DFT-r2SCAN gives the neutral V_Zn defect (site 2 of 6) in ordered Cd0.25Zn0.75O (Pm, No. 6) (calculated in a cell of 32 atoms) an average outward breathing displacement of the defect's nearest neighbours of 0.220 Å and a maximum displacement of a host atom from its unrelaxed position of 0.262 Å.